Calculated properties

* monoclinic MnSn₅Se₆ (C2/m, #12), (101̄) surface, top layer Se, then MnSn₅Se₄: r2SCAN+rVV10 μ_loc (topmost Mn atoms) 4.34 μ_B
* monoclinic C₈H₈Br₂CoN₂S₂ (C2/c, #15), (010) surface, top layer 2 Br, then 4 H: r2SCAN+rVV10 μ_loc (topmost Co atoms) 2.37 μ_B
* monoclinic GdBiO₄ (C2/c, #15), (010) surface, top layer 2 O, then Gd: r²SCAN μ_loc (topmost Gd atoms) 6.84 μ_B
* tetragonal Ni₃Cu (P4/mmm, #123), (100) surface, top layer half a plane of Ni, then NiCu: r²SCAN μ_loc (topmost Ni atoms) 0.79 μ_B